First-principles data

| formula | symmetry | system | theory | result |
|---|---|---|---|---|
| zinc-blende GeSi | F-43m | Pb on Si's site | DFT-r2SCAN | Bader charge of the Pb atom (defect charge 0) 0.09 e |
| alpha-GeTe | R3m | Pb on Ge's site | r²SCAN+rVV10 | Bader charge of the Pb atom (defect charge 0) 0.64 e |
| HfZrO4 | P-1 | Pb on Hf's site, an ordered alloy | DFT-r2SCAN | Bader charge of the Pb atom (defect charge 0) 2.23 e; Bader charge of the Pb atom (defect charge -2) 1.43 e |
| zinc-blende InAs | F-43m | Pb on In's site | r²SCAN+rVV10 | Bader charge of the Pb atom (defect charge +1) 0.63 e |